First-principles data

Compound  Space group  Case  Method  Result  expt.
BaGa4O7  C2/c  temperature: 300  r2SCAN  maximum directional lattice thermal conductivity at 300 K from the Boltzmann transport equation with r2SCAN 6.26 W/m·K; isotopically pure average lattice thermal conductivity at 300 K (r2SCAN, BTE) 4.69 W/m·K; Γ_4ph/Γ_total of heat-carrying phonons at 300 K (r2SCAN, BTE) 11.0 %; phonon MFP at 50% of cumulative κ_L at 300 K from the Boltzmann transport equation with r2SCAN 53.8 nm; r2SCAN-BTE κ_l ∥ a at 300 K 3.91 W/m·K; BTE-calculated b-direction phonon thermal conductivity κ_ph at 300 K in r2SCAN 3.87 W/m·K  -
Sc4Mg3Zn  P4/mmm  (104) surface  r2SCAN  work function φ 3.79 eV  -
AlB2-type NbB2  P6/mmm  -  r2SCAN  crystal density 6.87 g cm⁻³; energy relative to the most stable decomposition products 2 meV/atom; atomization energy per atom 7.03 eV atom⁻¹; N(E_F) 0.33 per eV per atom  density = 6.98 g/cm³ (hexagonal), cohesive energy = 480.3 kcal/mol (derived from formation enthalpy at 298 K)
Fe2Ni5Ga  Fmmm  -  r2SCAN  mean atomic volume 11.2 A^3/atom  -
YAlSe3  Pnma  -  r2SCAN  B_0 54 GPa  -
Mg2ZnTe3  Cc  -  r2SCAN  E_form -0.88 eV atom⁻¹  -
LuGaO3  P6_3cm  -  HSE06  electronic part of the relative permittivity (ε_el) 3.73; min ω_opt(Γ) 77 cm-1; highest zone-centre phonon wavenumber with the longitudinal-optical (LO) correction 727 cm-1  -
LYB  P2_1/c  -  r2SCAN  E_form -2.67 eV atom⁻¹  -
zinc-blende InSb  F-43m  (311) surface  r2SCAN  surface energy γ 0.53 J/m2  -
AlVO3  R-3  -  r2SCAN+U, with HSE06's ε∞  highest zone-centre phonon wavenumber with the longitudinal-optical (LO) correction 821 cm-1; zero-frequency birefringence 0.405  -
Sr2Au5Zn5  Cmmm  (112) slab  r2SCAN  surface energy γ 0.90 J/m2  -
LiHgPO4  Pnma  -  r2SCANh  electronic part of the relative permittivity (ε_el) 3.22; min ω_opt(Γ) -115 cm-1; highest zone-centre phonon wavenumber with the longitudinal-optical (LO) correction 1153 cm-1  -
Ti4O5  I4/m  -  harmonic phonons (r2SCAN+U, with PBEsol+U's Born charges)  softest zone-centre optic mode frequency (r²SCAN+U, negative when imaginary) 164 cm-1; ⟨ω_ph⟩ (r2SCAN+U) 361 cm-1; vibrational zero-point energy at the r2SCAN+U level 67.1 meV/atom; highest r2SCAN+U phonon frequency 657 cm-1; harmonic volumetric phonon heat capacity ρc_v at 298 K calculated with r²SCAN+U 3.023 MJ/(m³·K)  -
Rb3PtO4  I4/mmm  -  r2SCAN  crystal density 5.32 g cm⁻³; energy relative to the most stable decomposition products -33 meV/atom  -
Hg2Ge2AsP3  C2  -  Boltzmann equation in r2SCAN+rVV10  ratio of coherence conductivity κ_c to total lattice thermal conductivity κ_L at 300 K (BTE with the r2SCAN functional) 2.75 %; κ_L,max/κ_L,min at 300 K (r2SCAN, BTE) 1.12; smallest principal value of the lattice thermal conductivity tensor at 300 K from the Boltzmann transport equation with r²SCAN 1.83 W/m·K; mean relative phonon linewidth at 300 K (BTE, r2SCAN) 1.48 %; direction-averaged lattice thermal conductivity κ_L at 300 K from dispersion-corrected r2SCAN 1.97 W/m·K  -
DyTh3Pd12  P4/mmm  -  r2SCAN  reflectance difference between polarizations at 633 nm 0 points; average interband ε_2 from 800 to 2500 nm 5.1; volume-normalized absorption cross-section of a small spherical particle in water, averaged over λ = 700–1350 nm 2.0 μm² per μm³; volume-normalized absorption cross-section of a small spherical particle in water, averaged over λ = 400–700 nm 7.6 μm² per μm³  -